compound; system; functional; remark; result
Ge(100)(2×1) with two F atoms per dimer (one on each Ge); etch step (*Ge)2(*GeF)GeF + H2O(g) → (*Ge)2(*GeF)Ge(OH) + HF(g) (H2O replacing F), in-plane cell area of 1.28 nm²; r2SCAN+rVV10; not checked against measurements; "E_ads = E(surface + reactant) − E(surface) − E(reactant) -0.76 eV; reaction energy from separated reactants to separated products 0.15 eV; energy of the adsorbed products relative to the separated reactants -0.52 eV; desorption energy of the gas-phase product 0.66 eV"
Si(111), with one F on each top Si atom; "etch step (*Si)2SiF2 + Br2(g) → (*Si)SiBrF2 + *SiBr (Br2 breaking the Si-Si back bond; once the site has reacted with 1 F2), 1.15 nm² cell"; HSE06-D3(BJ)//r2SCAN+rVV10; "not checked against measurements; an adsorbed atom starts beneath the surface"; E_ads = E(surface + reactant) − E(surface) − E(reactant) -0.24 eV
α-cristobalite SiO2(101) with 4.9 single silanols per nm²; "reaction O-Co(C5H5)* + H2O2 → O-Co(OOH)* + CpH (co-reactant's ligand exchange; following O-H* + CoCp2 → O-Co(C5H5)* + CpH; the grafted Co is bonded to one O and one OH of the surface), 1.63 nm² cell"; r2SCAN+rVV10; "not checked against measurements; the reference surface isn't in its lowest form; the reference surface relaxed to a lower form; the surface rearranged as it relaxed"; "adsorption energy before reaction, E(adsorbed) − E(separated) -1.00 eV; reaction energy from separated reactants to separated products 0.34 eV; reaction energy ΔE, separated reactants → adsorbed products (before desorption) -0.74 eV; E_des of the gaseous product 1.08 eV"
(0001) surface of β-Si3N4 covered with NH2 (6.0 nm⁻²) and NH (6.0 nm⁻²); "reaction N-SiH(NH2)(NMe2)* + NH3 → N-SiH(NH2)2* + HNMe2 (co-reactant's ligand exchange; following N-H* + SiH(NMe2)3 → N-SiH(NMe2)2* + HNMe2 and then N-SiH(NMe2)2* + NH3 → N-SiH(NH2)(NMe2)* + HNMe2; the grafted Si is bonded to one NH of the surface), simulation cell of area 1.50 nm²"; rev-vdW-DF2//r2SCAN+rVV10; not checked against measurements; "E(pre-reaction complex) − E(surface) − E(gas-phase reactant) -0.34 eV; reaction energy from separated reactants to separated products 0.15 eV; net energy change from isolated reactants to isolated products at the most favorable site examined 0.11 eV; ΔE (separated reactants → adsorbed products, before desorption) -0.20 eV; desorption energy E_des of the gaseous product 0.36 eV"
H-covered AlN(000-1); "reaction Zn(C2H5)2(g) + H* → ZnC2H5* + C2H6(g) (exchange with a surface group; the molecule's C atom bonds to the surface group's H atom, and the rest of the molecule stays on the surface) at a surface N atom, θ(H) = 3/4 of atop sites, 1.00 nm² surface cell"; HSE06-D3(BJ)//r2SCAN+rVV10; not checked against measurements; "E(pre-reaction complex) − E(surface) − E(gas-phase reactant) -1.40 eV; reaction energy from separated reactants to separated products -1.11 eV; ΔE (separated reactants → adsorbed products, before desorption) -1.43 eV; desorption energy E_des of the gaseous product 0.32 eV"
(2×1)-reconstructed Si0.5Ge0.5(100) surface with each dimer atom terminated by one hydrogen atom; etch step (*Ge)2(*SiH)Ge• + COF2(g) → (*Ge)2(*SiH)GeF + COF(g) (the dangling bond taking F from COF2), in-plane cell area of 1.22 nm²; r2SCAN+rVV10; "not checked against measurements; one random arrangement of the alloy"; "E_ads = E(surface + reactant) − E(surface) − E(reactant) -0.23 eV; reaction energy from separated reactants to separated products 0.44 eV; energy of the adsorbed products relative to the separated reactants 0.14 eV; desorption energy of the gas-phase product 0.31 eV"
bare GaAs(110) surface; "reaction Zn(CH3)2(g) → ZnCH3* + CH3* (dissociative adsorption; ZnCH3 goes to the As atom and CH3 to the Ga atom) at two top atoms that face each other across a trough (bare Ga and bare As), surface supercell of 1.35 nm²"; HSE06-D3(BJ)//r2SCAN+rVV10; not checked against measurements; "adsorption energy before reaction, E(adsorbed) − E(separated) -0.82 eV; reaction energy ΔE, separated reactants → product -1.04 eV"
adsorbate-free TiN(111) ending in a top layer of Ti; etch step SF6(g) → 6 F (each on 3 Ti) + S (on 3 Ti) (SF6 breaking its S-F bond), cell area 0.93 nm²; RPBE//r2SCAN+rVV10; "not checked against measurements; its electronic state is in doubt; r2SCAN+rVV10's magnetism here may be an artefact"; E_ads of the reactant prior to reaction (more negative = stronger binding) 0.17 eV
bare GaN(10-10) surface; "reaction CBr4(g) → CBr3* + Br* (dissociative adsorption; CBr3 goes to the Ga atom and Br to the N atom) at two bonded surface atoms (bare Ga and bare N), surface supercell of 1.32 nm²"; RPBE//r2SCAN+rVV10; not checked against measurements; "adsorption energy before reaction, E(adsorbed) − E(separated) -0.04 eV; reaction energy ΔE, separated reactants → product -0.15 eV"
3C-SiC(001)-2×1, otherwise covered with H; "reaction C2H4(g) → C2H4* (addition to dangling bonds; one C atom bonds to each site) at the two atoms of one dimer (bare Si and bare Si), surface supercell of 1.52 nm²"; RPBE//r2SCAN+rVV10; "not checked against measurements; its electronic state is in doubt; one of the step's bonds has already formed"; adsorption energy before reaction, E(adsorbed) − E(separated) -0.20 eV
hydroxylated α-Al2O3(0001), with 15.3 bridging OH per nm²; "reaction O-SiMe3* + [AlMe2(OiPr)]2 → O-Al2Me3(OiPr)2* + SiMe4 (inhibitor's displacement; following O-H* + SiMe3(NMe2) → O-SiMe3* + HNMe2; the grafted Si is bonded to one O of the surface), 1.37 nm² cell"; HSE06-D3(BJ)//r2SCAN+rVV10; not checked against measurements; "adsorption energy before reaction, E(adsorbed) − E(separated) -1.15 eV; reaction energy from separated reactants to separated products -1.03 eV; reaction energy for the lowest-energy site found, between separated reactants and separated products -1.50 eV; reaction energy ΔE, separated reactants → adsorbed products (before desorption) -1.62 eV; E_des of the gaseous product 0.59 eV"
bare β-Ga2O3(010); reaction H2O → OH* + H* (dissociative adsorption), surface supercell of 1.37 nm²; RPBE//r2SCAN+rVV10; not checked against measurements; "adsorption energy before reaction, E(adsorbed) − E(separated) -1.03 eV; reaction energy ΔE, separated reactants → product -1.13 eV; reaction energy ΔE, separated reactants → product, at the most favorable site found -1.87 eV"
hydroxylated anatase TiO2(001) (4.7 terminal OH nm⁻²); "reaction O-TiBr3* + H2O → O-TiBr2(OH)* + HBr (co-reactant's ligand exchange; following O-H* + TiBr4 → O-TiBr3* + HBr; the grafted Ti is bonded to one O and one OH of the surface), surface supercell of 1.28 nm²"; rev-vdW-DF2//r2SCAN+rVV10; not checked against measurements; "adsorption energy before reaction, E(adsorbed) − E(separated) -0.62 eV; reaction energy from separated reactants to separated products 0.12 eV; reaction energy for the lowest-energy site found, between separated reactants and separated products -0.09 eV; reaction energy ΔE, separated reactants → adsorbed products (before desorption) -0.21 eV; E_des of the gaseous product 0.33 eV"
bare InAs(110) surface; "reaction As(CH3)3(g) → As(CH3)2* + CH3* (dissociative adsorption; As(CH3)2 goes to the As atom and CH3 to the In atom) at two bonded surface atoms (bare In and bare As), surface supercell of 1.57 nm²"; rev-vdW-DF2//r2SCAN+rVV10; not checked against measurements; "adsorption energy before reaction, E(adsorbed) − E(separated) -0.87 eV; reaction energy ΔE, separated reactants → product -0.67 eV"
amorphous AlOF; ligand transfer F* + Ga(NMe2)3 → NMe2* + GaF(NMe2)2, which hands NMe2 to a top Al atom (originally bonded to 4 F and 2 O), cell area 1.39 nm²; rev-vdW-DF2//r2SCAN+rVV10; "not checked against measurements; one site of one small amorphous model; the starting site has a lower form"; "E_ads of the reactant prior to reaction (more negative = stronger binding) -3.06 eV; reaction energy from the separated reactants to the separated products 0.01 eV; reaction energy before product desorption, relative to the separated reactants -1.75 eV; desorption energy (E_des) of the gas-phase product 1.76 eV"
clean (111) surface of Pt; reaction Cu(acac)2 → Cu(acac)* + acac* (dissociative adsorption), surface supercell of 1.07 nm²; rev-vdW-DF2//r2SCAN+rVV10; "not checked against measurements; its electronic state is in doubt"; adsorption energy before reaction, E(adsorbed) − E(separated) -2.25 eV